DFT results

* amorphous InGaZnO4 (a-InGaZnO4), O atom (bonded to 3 In and 1 Zn at 2.03 to 2.24 Å), melt-quench model no. 5, without defects: r²SCAN (remark: such values missed their lab check; a learned potential made the glass) ¹⁷O quadrupole coupling constant (C_Q) 2.76 MHz, asymmetry η_Q of the quadrupole coupling tensor 0.70
* amorphous In2O3 (a-In2O3), O atom (bonded to 4 In; 2.89 Å from the defect) at an O vacancy (charge +2; the missing O was bonded to 3 In; nearest metals In at 2.1 Å, In at 2.5 Å, In at 3.3 Å, In at 3.4 Å and In at 3.5 Å): HSE06 on r2SCAN geometries (remark: such values missed their lab check; a learned potential made the glass; includes a lasting rearrangement of the glass) ¹⁷O quadrupole coupling constant (C_Q) -4.18 MHz